First-principles data

Calculations on Zr(cyclo[CCHCHCHCH]) adsorbed on Al-terminated D023-ZrAl3(110) with rev-vdW-DF2 yield a closest Zr(ads)–Al(surf) contact of 2.75 Å, a shortest bond between an Zr atom of the adsorbate and an Zr atom of the surface of 3.79 Å, a closest C(ads)–Al(surf) contact of 2.00 Å, a longest Zr-C bond length in the adsorbate of 2.55 Å and a r_max(C–C), adsorbate-internal bonds of 1.45 Å.